Simulation summary

## amorphous InGaZnO4 of low density (4.75 g/cm³), O atom (bonded to 1 In, 1 Ga and 2 Zn at 1.85 to 2.42 Å), defect-free, quenched sample 6
DFT (r2SCAN) results
remark: such values missed their lab check; a learned potential made the glass
¹⁷O QCC (C_Q): 2.59 MHz
asymmetry ηQ of the quadrupole coupling tensor: 0.16